ZnMgS<sub>2</sub> [Pmn2<sub>1</sub>] was studied in HSE06+BSE, where its n<sub>BSE</sub>(589 nm) equals 2.357.
ZrRuSe [F-43m] was studied in DFT (PBEsol), where its mean atomic volume equals 18.3 Å3/atom.
Within HSE03, rock salt magnesium selenide ([110]–[001] shear strain: +5.4%) is found to have a calculated bandgap of 2.13 eV. In experiments on unstrained MgSe (zinc blende, F-43m), the band gap is 4.05 eV (300 K).
Within HSE06 hybrid DFT, Be<sub>2</sub>Cd<sub>3</sub>SeTe<sub>4</sub> [I-4m2] is found to have a calculated lowest direct band-gap energy E<sub>dir</sub> of 1.827 eV.
Cu<sub>4</sub>Au [I4/m] was studied in EAM (force field), where its polycrystalline shear modulus in the Voigt-Reuss-Hill approximation equals 19.06 GPa, its polycrystalline Young's modulus (Hill) equals 53.85 GPa, its elastic stiffness coefficient c<sub>11</sub> equals 129.8 GPa, its elastic stiffness coefficient c<sub>12</sub> equals 85.81 GPa, its elastic stiffness coefficient c<sub>13</sub> equals 95.85 GPa and its elastic stiffness coefficient c<sub>33</sub> equals 114.2 GPa.
La<sub>2</sub>OCl [R-3m] was studied in BEEF-vdW (remark: without LO-TO splitting), where its maximum zone-center phonon frequency (no LO-TO splitting) equals 305 cm^-1.
Within HISS, AgSrO<sub>2</sub> [P4/mmm] (+0.8% axial strain in the [001] direction) is found to have a lowest optical phonon frequency at Γ (imaginary shown as negative) of 107.2 cm^-1.
Pt<sub>3</sub>NiTi<sub>4</sub>Ge<sub>4</sub> [P-43m] was studied in DFT-LDA, where its m<sub>h</sub>* (harmonic average over directions) equals 0.698 mₑ.
Within HSE06 hybrid DFT, GaNi<sub>2</sub>Pt [P4/mmm] is found to have a mean atomic volume of 13.0 Å3/atom.
Within r2SCAN+SOC, In<sub>2</sub>BNAs<sub>2</sub> [Cm] is found to have a mean atomic volume of 18.6 Å3/atom.
Within WC, L12 Pt<sub>3</sub>Fe (+1.6% biaxial strain parallel to (001)) (remark: not the ground state) is found to have a N(E) within ~0.2 eV of E<sub>F</sub> of 1.151 states/eV per atom, a mean carrier speed at the Fermi energy of 3.006 10⁵ m/s, a spin polarization near the Fermi level of -38.23 % and a largest local magnetic moment (spin contribution) of 3.170 μ_B. Experiment gives unstrained Pt3Fe (Cu3Au type, Pm-3m) an ordered moment of 3.3 μB (for Fe, 0 K, saturation moment).
Within WC, AlSc<sub>3</sub>N<sub>4</sub> [Pm-3m] (under 10 GPa) is found to have a mean atomic volume of 10.2 Å3/atom.
Ga<sub>5</sub>PtZr [P4/mmm] was studied in PET-OMat-S (machine-learned potential), where its lowest optical phonon frequency at Γ (imaginary shown as negative) equals 68.60 cm^-1.
Co2NiSn3 [C2/m] was studied in DFT (PBEsol), where its N(E) within ~0.2 eV of E<sub>F</sub> equals 0.681 states/eV per atom, its polycrystalline shear modulus in the Voigt-Reuss-Hill approximation equals 32.23 GPa, its polycrystalline Young's modulus (Hill) equals 87.81 GPa, its Poisson's ratio ν<sub>H</sub> in the Hill approximation equals 0.362, its longitudinal acoustic velocity (polycrystalline average) equals 4.005 km s⁻¹ and its transverse acoustic velocity v<sub>T</sub> in polycrystalline form equals 1.861 km s⁻¹.
Within DFT (PBEsol), Sn<sub>3</sub>N<sub>4</sub> (tin nitride) [Pnma] is found to have an electron effective mass of 0.10 mₑ.
Within DFT (PBEsol), VSe (vanadium monoselenide) [P6<sub>3</sub>/mmc] (-1% axial strain in the [0001] direction) (remark: not the ground state) is found to have a N(E) within ~0.2 eV of E<sub>F</sub> of 0.917 states/eV per atom, a mean carrier speed at the Fermi energy of 2.260 10⁵ m/s, a spin polarization near the Fermi level of 40.92 %, a largest local magnetic moment (spin contribution) of 1.809 μ_B, an elastic strain energy of 0.189 meV atom⁻¹ and a σ<sub>uniaxial</sub> (tensile > 0) of -0.769 GPa.
Within r2SCAN meta-GGA, Tl<sub>2</sub>Ag<sub>2</sub>S<sub>3</sub>Se [C2] is found to have a mean atomic volume of 26.5 Å3/atom.
Within DFT-LDA, SnRu<sub>3</sub>Zr<sub>2</sub> [P-3m1] (remark: doubtful: the gap is so narrow that the bands may be crossed or inverted) is found to have a calculated bandgap of 0.05 eV.
Ta4GaZnC2 [P-6m2] was studied in r2SCAN meta-GGA, where its phonon contribution to the basal-plane electrical resistivity at 300 K equals 22.31 μΩ cm, its c-axis resistivity due to electron-phonon scattering at 300 K equals 67.03 μΩ cm, its electron-phonon coupling constant λ equals 0.341 and its electron MFP at 300 K equals 7.131 nm.
Within r2SCAN meta-GGA, GdTeF [P4/nmm] is found to have a net magnetic moment μ of 2.33 Bohr magnetons per atom.
AlGaO<sub>3</sub> [R3c] was studied in DFT (PBEsol), where its lowest optical phonon frequency at Γ (imaginary shown as negative) equals 189.1 cm^-1, its κ<sub>l</sub>,avg (300 K) equals 16.44 W/(m·K), its phonon thermal conductivity κ<sub>ph</sub> in the plane normal to c at 300 K equals 15.48 W/(m·K), its κ<sub>L</sub>,c(300 K) equals 18.37 W/(m·K) and its isotropic average of the lattice thermal conductivity tensor at 300 K in the absence of isotopic disorder equals 16.57 W/(m·K).
YAl<sub>2</sub> [I4/mmm] (at the lattice parameters of Mg<sub>2</sub>Y) was studied in r2SCAN meta-GGA, where its N(E) within ~0.2 eV of E<sub>F</sub> equals 0.835 states/eV per atom and its mean carrier speed at the Fermi energy equals 5.099 10⁵ m/s.
Within DFT (PBEsol), NbTaSrBaO<sub>7</sub> [P1] (remark: doubtful: it relaxed to a cell whose proportions differ from the given one's by over 8%) is found to have an electron effective mass of 2.06 mₑ.
Within DFT (PBEsol), Pd<sub>2</sub>Pt [Cmcm] is found to have a N(E) within ~0.2 eV of E<sub>F</sub> of 1.909 states/eV per atom.
Na<sub>2</sub>GeBr<sub>2</sub>Cl<sub>2</sub> [Cmmm] (+2% axial strain in the [010] direction) was studied in PET-OMat-S (machine-learned potential), where its elastic strain energy equals 0.905 meV atom⁻¹ and its σ<sub>uniaxial</sub> (tensile > 0) equals 0.509 GPa.
PbSn<sub>2</sub>GeSe<sub>8</sub> [P2/m] ([100]–[010] shear strain: +3%) was studied in r2SCAN+rVV10, where its N(E) within ~0.4 eV of E<sub>F</sub> equals 0.483 states/eV per atom.
Within r2SCAN meta-GGA, Ni (nickel) [Pm-3n] is found to have a lowest optical phonon frequency at Γ (imaginary shown as negative) of 113.0 cm^-1.
GaSc<sub>6</sub>N<sub>7</sub> [I4/mmm] was studied in r2SCAN meta-GGA, where its ΔH<sub>f</sub> equals -1.88 eV per atom.
Within HSE06 hybrid DFT, Cd<sub>3</sub>MgS<sub>4</sub> [P3m1] (uniaxial [0001] strain of +3%, laterally clamped) is found to have a calculated lowest direct band-gap energy E<sub>dir</sub> of 2.376 eV, an elastic strain energy of 6.411 meV atom⁻¹ and a σ<sub>uniaxial</sub> (tensile > 0) of 2.740 GPa.
Zr<sub>4</sub>CN<sub>3</sub> [I4/mmm] was studied in PET-OMat-S (machine-learned potential), where its polycrystalline shear modulus in the Voigt-Reuss-Hill approximation equals 147.5 GPa, its polycrystalline Young's modulus (Hill) equals 365.9 GPa, its elastic stiffness coefficient c<sub>11</sub> equals 486.5 GPa, its elastic stiffness coefficient c<sub>12</sub> equals 111.7 GPa, its elastic stiffness coefficient c<sub>13</sub> equals 111.4 GPa and its elastic stiffness coefficient c<sub>33</sub> equals 470.7 GPa.
Within DFT-LDA, Mo<sub>3</sub>As<sub>2</sub>P [R32] is found to have a N(E) within ~0.4 eV of E<sub>F</sub> of 0.445 states/eV per atom and an energy relative to the composition-weighted average of MoP and MoAs in their P-6m2 forms of 16.23 meV atom⁻¹.
Within GAM, ZnSb2S [R3m] (remark: doubtful) is found to have an average ε<sub>∞</sub> of 10.21 and a long-wavelength index of refraction (isotropic average) of 3.195.